DFT (PBEsol) predicts that rhombohedral Hf₂Nb₂WC₅ in #160 (-0.8% (0001) biaxial strain) has a volume per atom of 11.2 Å3/atom.